Computed values

| Compound | System | Theory | Remark | Minimum adsorbate–surface H–Ta distance [Å] | Minimum adsorbate–surface H–Al distance [Å] |
|---|---|---|---|---|---|
| atomic hydrogen adsorbed on the Al-terminated (110) surface of Al3Ta with 8.6 preadsorbed chlorine atoms per nm² | 1.4 nm² cell | rev-vdW-DF2 | the surface itself rearranges; the layer rearranges into a lower form than its reference; the layer has a lower arrangement that the search missed; may include a further rebuilding of the surface | 1.86 | 1.95 |